Calculated properties

Sr5CaSe6 (C2/m), holes by HSE06 + SOC -> Seebeck coefficient (1e+18 cm⁻³ doping, 300 K) 494 μV K⁻¹, Seebeck coefficient (1e+19 cm⁻³ doping, 300 K) 299 μV K⁻¹, Seebeck coefficient (1e+20 cm⁻³ doping, 300 K) 126 μV K⁻¹, Seebeck coefficient (1e+21 cm⁻³ doping, 300 K) 36 μV K⁻¹
WMo₂Se₆ (P3m1, no. 156), p-type conduction by r²SCAN + SOC (remark: The undoped crystal's own electrons and holes change the coefficient by 10 μV/K or more up to 10¹⁸ per cm³ at 900 K, and the second set's often at heavier doping and lower temperature too. Those values hang on the gap, and on giving electrons and holes the same relaxation time. r2SCAN usually makes a gap too narrow. HSE06 gives these bands a gap of 1.31 eV) -> Seebeck coefficient (1e+18 cm⁻³ doping, 300 K) 482 μV K⁻¹, Seebeck coefficient (1e+19 cm⁻³ doping, 300 K) 288 μV K⁻¹, Seebeck coefficient (1e+20 cm⁻³ doping, 300 K) 118 μV K⁻¹, Seebeck coefficient (1e+21 cm⁻³ doping, 300 K) 35 μV K⁻¹